crystal  space group  method  net magnetization [μB/atom]
LaCoN  P4₂/mmc  r2SCAN  0.00
TiPtZn₂  F4̄3m  r2SCAN  0.00
Al₂CO  R3̄m  r2SCAN  0.00
Os₃GaSiP  P2₁2₁2₁  r2SCAN  0.00
SrPbSiS₄  Pnma  r2SCAN  0.00
Bi₂ZnTiO₆  R3  r2SCAN  0.00
Hg₂NbCl₇  I4̄m2  r2SCAN+rVV10  0.00
Na₂Ca₃Al₂F₁₄  I2₁3  r2SCAN  0.00